We ran scalar-relativistic ωB97M-V on an isolated neutral Ga–Te atom pair (head-on impact, CM-frame energies, lowest electronic state obtained) (remark: not checked against measurements) and found that its distance of closest approach at 1000 eV is 0.648 angstrom and its distance of closest approach at 3000 eV is 0.4625 angstrom. When C49 TiSi2 (space group Cmcm) is calculated with r2SCAN meta-GGA (remark: not checked against measurements), the ballistic conductance per unit area across the (111) plane is 0.375 ×10¹⁵ S/m² and the ⟨G/A⟩ in the ballistic limit, averaged over all plane normals is 0.330 ×10¹⁵ S/m².